DFT results

Calculations on a free-standing (01-11) film of 4 cation layers cut from hexagonal (P-3m1) La2O3 (indexed on a 3.9 × 3.9 × 6.1 Å cell, bare) with r²SCAN+rVV10 (remark: the same calculation in HSE06 missed its lab check; the k-mesh can miss a band edge) yield an ionization energy (IE) from the bulk VBM to the mean vacuum level of the two faces of 5.17 eV.

Calculations on the capture of a free electron by vapor-phase Sb(SiH3)2 with dissociation to Sb(SiH3)⁻ + SiH3 with PBE0-D3(BJ)//ωB97X-D3(BJ) (remark: not checked against measurements) yield a thermochemical threshold E_th(0 K) of 0.73 eV.

With ωB97M-V//ωB97X-D3(BJ), we obtain for gaseous Zr(MeCp)(OMe) (name: methoxo(methylcyclopentadienyl)zirconium) an energy change on structural relaxation of the cation after vertical ionization of -0.06 eV.

Calculations on the aqueous cleavage of the Si-Si bond of Si(SiH3)(CH3)(OH)-SiH3 (a cluster model of silicon with carbon) by water (neat H₂O, direct path not via an adduct, 3 added explicit H₂O) with ωB97M-V/SMD//B3LYP-D4 (remark: this method missed its lab check) yield a relative Gibbs energy of the pre-reactive complex (25 °C, separated reactants as zero) of 13.1 kJ/mol, a relative Gibbs free energy of transition state 1 at 25 °C (Si–O bond making, Si–Si bond breaking and H transfer, separated reactants = 0) of 106.0 kJ/mol, a Gibbs free energy of the intermediate (bond cleaved, new group on the central atom) relative to the separated reactants at 25 °C of 80.8 kJ/mol and a G(product complex) − G(separated reactants) at 25 °C of -90.8 kJ/mol.

Calculations on the reaction Si-H + HF → Si-F + H2 of one molecule with one Si-H bond in hydrogenated amorphous silicon carbon nitride (SiCN:H) with 21 at.% H (model composition Si46N32C26H28) (at one 1.49 Å bond picked as typical, with the attacked Si bonded to H at 1.49, N at 1.81, C at 1.94 and C at 2.13 Å, and the leaving H to 1 Si, in the product) with r²SCAN+rVV10 (remark: the glass is a bond-switching model) yield an interatomic distance from the attacked Si center to the F of the reacting molecule of 1.64 Å.

Calculations on the reaction Hf* + 4 F* + TMEDA(g) → HfF4(TMEDA)(g) (TMEDA = tetramethylethylenediamine) at the added Hf atom (originally bonded to 6 F) on HfF4(100) + 1 HfF4 unit (surface unit cell of 1.52 nm²) with r²SCAN+rVV10 (remark: not checked against measurements) yield a total reaction energy per atom removed of -0.04 eV.

With HSE06 ΔSCF on r²SCAN+rVV10 geometries, we obtain for an O atom (in H2O, which has no bond to the surface; bonded to 2 H; donating an H bond to O) of reacted H2O2 (split into O (on Si) and H2O (with no bond to the surface)) on silicon (100) surface in the 2×1 reconstruction with one hydrogen atom bonded to each dimer atom (coverage 0.85 × 10¹⁴ cm⁻²) (remark: not checked against measurements; other products may be lower) an O 1s core-level shift with respect to O bound to H and another O in gaseous H2O2 of -3.22 eV.

With r²SCAN+rVV10, we obtain for the reaction O-H* + HfCp2Cl2 → O-Hf(C5H5)2Cl* + HCl (first ligand exchange) on α-cristobalite SiO2(101) with single silanols (one OH per surface Si) at 4.9 per nm² (surface cell area 1.63 nm²) (remark: not checked against measurements) a pre-reaction adsorption energy, negative when bound of -0.89 eV, a ΔE_rxn from the separated reactants to the separated products of -0.25 eV, a reaction energy from separated reactants to separated products, best site found of -0.51 eV, a product-complex energy relative to the separated reactants (products adsorbed, not yet desorbed) of -0.75 eV and an energy of desorption of the gaseous product of 0.51 eV.

With transition-state theory on rev-vdW-DF2//r²SCAN+rVV10, we obtain for Mo(CO)6 adsorbed on a full inhibitor layer of methanesulfonic acid (bound by MeSO3H + NH2* → CH3SO3* + NH3; 3.4 per nm²), less one molecule per cell, on amorphous Si3N4 with 4.3 NH2 and 4.3 NH per nm² (1.16 nm² cell, gas at 10 Pa) (remark: not checked against measurements; one patch of a glass that a learned potential made; the slab has a lower form; with estimated vibrations) a log10 of the equilibrium site occupancy (fraction of sites) by the intact molecule at 250 °C, neglecting reactions of -7.7.

With rev-vdW-DF2, we obtain for solid Ba(C12H26O6)(hfac)2 (C12H26O6 has SMILES COCCOCCOCCOCCOCCOC) (C2/c phase, molecular solid, 4 formula units in each primitive cell) a crystal density of 1.784 g cm⁻³ and a lattice constant along the unique axis of 13.930 Å.

With harmonic transition-state theory on rev-vdW-DF2, we obtain for the surface reaction NH3* + O* → NH2* + OH* on the Si-terminated NbSi2(10-12) surface (remark: this method missed its lab check on barriers; the barrier may be too low, as DFT didn't follow the whole path) a log10 of the reverse rate constant in s⁻¹ at 300 °C, per site at unit coverages of 6.1.

Calculations on Cu in an interstitial position in 2H-MoTe2 with DD-RSH-CAM (remark: a lower state may be missing; a less sure level; not converged with the cell's size; less sure for a partly filled d or f shell; this method missed its lab check) yield a trap level E_t − E_v (0/+) of 0.89 eV and a trap depth E_c − E_t (0/+) of 0.25 eV.